## (11-20)-oriented ZrNb$_3$N$_4$ surface (P-6m2, No. 187), 7.5 Å film
DFT (PBEsol) results
work function: 3.89 eV

## CoCu$_2$Al$_4$ (R-3m, No. 166)
r2SCAN+rVV10 results
density of states within about 0.2 eV of the Fermi level: 0.407 states/eV per atom
spin polarisation near the Fermi level: -26.06 %
largest spin moment on one atom: 1.097 μB

## La$_2$Ir$_4$RhGe$_3$ (P-4m2, No. 115), neutral La-on-Ir antisite (LaIr) (site 3 of 3), 30-atom cell
HSE12s results
density of states within about 0.4 eV of the Fermi level: 0.432 states/eV per atom

## HfTaVSi$_6$ (P2, No. 3), As incorporated on the Si sublattice (As$_{Si}$) (next to 1 Hf, 5 Si, 1 Ta and 3 V), 1 in 24
DFT (PBEsol) results
substitution energy: 0.30 eV

## Ag$_2$Zn$_5$Al (I4/mmm, No. 139), neutral Ag-on-Al antisite (AgAl), 32-atom cell
r2SCAN meta-GGA results
density of states within about 0.4 eV of the Fermi level: 0.259 states/eV per atom

## La$_2$Ag$_2$Al$_3$ (C2/m, No. 12), Pb incorporated on the Al sublattice (PbAl) (5-fold site), 1 in 12
r2SCAN meta-GGA results
lattice constant a: 11.07 Å
lattice constant b: 4.626 Å
lattice constant c: 6.920 Å
mean distance from the doped site to its 5 nearest neighbours: 2.908 Å
change in volume per atom: 1.730 %

## AgInSn3 (C2/m), (001) surface, 17.4 Å film
HISS results
density of states within about 0.2 eV of the Fermi level: 0.371 states/eV per atom

## MgIn$_2$Ga$_2$ (P4/mbm, No. 127)
PET-MAD-S 1.6 (machine-learned potential) results
bulk modulus: 45 GPa

## TaIr$_3$ (R-3m, No. 166)
SevenNet-0 (machine-learned potential) results
lowest optical phonon at the zone centre (negative if imaginary): 54.56 cm⁻¹

## Ca$_3$PtZn$_8$ (R-3m, No. 166), Ag incorporated on the Zn sublattice (AgZn) (6-fold site), 1 in 32
HSE06 hybrid DFT results
substitution energy: 0.02 eV

## delafossite PdCoO$_2$ (R-3m, No. 166), neutral Co-on-Pd antisite (CoPd), 28-atom cell
r2SCAN meta-GGA results
mean outward shift of the defect site's first shell of neighbours: -0.065 Å
largest shift of a host atom: 0.065 Å

## Y3PtIn3Sn2, (10-10) film, about 13 Å thick (on the ordered crystal's own axes), with Pb for the outermost Sn
HSE06 hybrid DFT results
work function: 3.49 eV